F3K (I4/mcm) / r²SCAN / E_form -1.55 eV atom⁻¹